formula	system	method	remark	result
hydroxylated α-Al2O3(0001) (15.3 bridging OH/nm²)	Cl atom (in Cl3Ta; bonded to Ta) of the adsorbed product of the step O-H* + O-TaCl4* → (O)2TaCl3* + HCl (earlier: TaCl5 binds at O-H and loses Cl as HCl), coverage 0.73 per nm²	r²SCAN+rVV10	the product may have lower forms	Cl-Ta bond distance 2.30 Å; vertical offset Δz from the highest non-H atom of the pre-adsorption surface 2.8 Å
clean Co(0001)	Cl atom (in Cl4Ta; bonded to Ta, and to 2 Co of the surface; one of 2 alike) of the adsorbed product of the step TaCl5 → TaCl4* + Cl*, coverage 1.19 per nm²	r²SCAN+rVV10	the product may have lower forms	Cl-Ta bond distance 2.40 Å; minimum adsorbate–substrate bond length d(Cl–Co) 2.61 Å; max. Cl-Co bond length (adsorbate-substrate) 2.66 Å; vertical offset Δz from the highest non-H atom of the pre-adsorption surface 2.4 Å